Simulation summary

Task: estimate the rev-vdW-DF2 result for substitutional Ir on one Si site 1.4 Å below the Si-terminated NiSi2(111) surface.
Answer: Ir height above the topmost atoms of the clean surface -1.52 Å, distance of Ir from the ideal lattice position 0.08 Å, distance from the iridium atom to its nearest silicon neighbor 2.50 Å, distance from the iridium atom to its nearest nickel neighbor 2.56 Å, Ir Bader charge -0.99 e and maximum host-atom displacement 0.31 Å